Calculated properties

crystal  symmetry  system  method  remark  surface energy [J/m²]
Ba2SrCa  F-43m  (110) surface, 16.6 Å film  PBEsol  -  0.40
cubic InRu$_{2}$Ta(110) surface  Fm$\bar{3}$m  thickness t = 6.7 Å  r2SCAN  -  2.31
cubic Sr$_{2}$P(001) surface  Fd$\bar{3}$m  thickness t = 12.5 Å  MS-B86bl  doubtful: it includes the strain energy of another functional's geometry  0.38
lacunar spinel V$_{4}$GeSe$_{8}$(001) surface  F$\bar{4}$3m  thickness t = 15.1 Å  BLYP  doubtful: it includes the strain energy of another functional's geometry  -0.08
tetragonal Ni$_{3}$Co$_{2}$Fe$_{3}$(110) surface  P4mm  thickness t = 6.9 Å  GAM  doubtful: it includes the strain energy of another functional's geometry  2.29
tetragonal Zr$_{3}$Se$_{2}$(100) surface  I4/mmm  thickness t = 7.3 Å  PET-MAD-S 1.6 (machine-learned potential)  -  1.57
tetragonal Pd$_{2}$CaPAs(100) surface  I4mm  thickness t = 8.4 Å  HSE06  doubtful: it includes the strain energy of another functional's geometry  0.91
rhombohedral Sn$_{6}$Cu$_{5}$Au(11$\bar{2}$0) surface  R$\bar{3}$  thickness t = 3.6 Å  HSE06  doubtful: it includes the strain energy of another functional's geometry  0.62
monoclinic bismuth niobate(010) surface  C2/c  thickness t = 11.2 Å  r2SCAN  -  0.88
tetragonal cadmium selenide(110) surface  P4$_{2}$/mnm  thickness t = 7.9 Å  HSE06  -  0.28
orthorhombic PbTlBr$_{3}$(100) surface  Cmcm  thickness t = 8.7 Å  r2SCAN  -  0.20
tetragonal tantalum dioxide(110) surface  I4$_{1}$/a  thickness t = 10.2 Å  PBEsol  -  1.00
tetragonal Sn$_{2}$Cu$_{4}$Sr(101) surface  I4/mcm  thickness t = 5.6 Å  PBEsol  -  1.00
Mg3RhAl3Si2  P-62m  (10-10) surface, 17.4 Å film  PET-MAD-S 1.6 (machine-learned potential)  -  1.14
monoclinic Pb$_{3}$Se$_{2}$Te(110) surface  P2/m  thickness t = 3.8 Å  PET-OMAD-S (machine-learned potential)  -  0.48
HfTa2C2  Immm  (010) surface, 8.6 Å film  WC  doubtful: it includes the strain energy of another functional's geometry  2.56
In4P3As  P3m1  (11-20) surface, 10.5 Å film  HSE06  -  0.56
Ti2TaNb3  P-1  (010) surface, 5.3 Å film  PET-OMAD-S (machine-learned potential)  -  2.31
monoclinic CuHf$_{2}$Ge$_{2}$(010) surface  C2/m  thickness t = 7.6 Å  SevenNet-0 (machine-learned potential)  -  1.57
rock-salt ZrN  Fm-3m  (001) surface, 6.8 Å film  PBEsol  -  1.60
Ga2PSb  Cm  (010) surface, 4.1 Å film  MACE-MPA-0+D3(BJ) (machine-learned potential)  -  0.67
UBi2O6  P-3m1  (11-20) surface, 7.7 Å film  PBEsol  -  0.55
tetragonal CuTlF$_{3}$(100) surface  I4/mcm  thickness t = 11.9 Å  r2SCAN+rVV10+SOC  doubtful: it includes the strain energy of another functional's geometry  0.50
hexagonal TaScN$_{2}$(11$\bar{2}$0) surface  P6$_{3}$/mmc  thickness t = 4.6 Å  r2SCAN  -  2.95
tetragonal PdTi$_{5}$Sb$_{2}$(100) surface  I4/mcm  thickness t = 10.4 Å  r2SCAN+SOC  doubtful: it includes the strain energy of another functional's geometry  1.49
tetragonal IrBa$_{2}$O$_{4}$(100) surface  I4/mmm  thickness t = 6.0 Å  LDA  doubtful: it includes the strain energy of another functional's geometry  1.29
AgSnMnTe3  P21/m  (010) surface, 8.1 Å film  HISS  doubtful: it includes the strain energy of another functional's geometry  0.23
tetragonal HgFr$_{2}$F$_{2}$Cl$_{2}$(100) surface  I4/mmm  thickness t = 5.0 Å  r2SCAN  -  0.19
Zr4PdAu  P4/mmm  (110) surface, 7.0 Å film  vdW-DF3-opt2  doubtful: it includes the strain energy of another functional's geometry  1.98
scheelite-type scandium vanadate(001) surface  -  thickness t = 7.9 Å  PBEsol  -  0.63
orthorhombic gallium niobate(010) surface  Pnc2  thickness t = 7.0 Å  r2SCAN  -  1.81
Sr6Sb3O2  I4/mmm  (101) surface, 14.6 Å film  HSE06  doubtful: it includes the strain energy of another functional's geometry  0.52